DFT results

Task: estimate the SevenNet-0 (machine-learned potential) result for Ba9Ge4O in I4/m (+1% uniaxial strain along [001]).
Answer: atomic volume 37.1 Å³/atom

Task: estimate the SG4 result for AuCuRb₂Se₂ in C2/m.
Answer: atomic volume 34.1 Å³/atom

Q: What does PET-MAD-S 1.6 (machine-learned potential) give for Hg₃Mg₃Se₄Te₂ in P3m1 (at 1 GPa)?
A: The atomic volume is 29.5 Å³/atom.

Q: What does GGA-PBEsol give for Nb₂Si₄TaW₄Zr in Amm2?
A: The atomic volume is 15.3 Å³/atom.

Q: What does HSE06 give for Cs2NiTeO6 in P-3m1 (at 16 GPa)?
A: The atomic volume is 14.2 Å³/atom.

Task: estimate the EAM (force field) result for Al₃Cu₄ in I4/mmm (+0.5% uniaxial strain along [001]).
Answer: atomic volume 13.6 Å³/atom

Q: What does GGA-PBEsol give for C₃CrNb₃ in R3m (-0.75% biaxial strain in the (0001) plane)?
A: The atomic volume is 11.2 Å³/atom.

Q: What does r²SCAN give for Al₆InP₆Sb in R3m?
A: The atomic volume is 22.4 Å³/atom.

Task: estimate the r²SCAN result for CrF₆V in R3̄.
Answer: atomic volume 11.9 Å³/atom

Q: What does r²SCAN give for Ga₂GeS₅ in Cmcm?
A: The atomic volume is 25.5 Å³/atom.

Task: estimate the WC result for HgMgS₃Zn in P3m1.
Answer: atomic volume 22.4 Å³/atom

Task: estimate the PET-OMAD-S (machine-learned potential) result for Ge₂N₄Si in I4̄2d (+1% uniaxial strain along [001]).
Answer: atomic volume 10.7 Å³/atom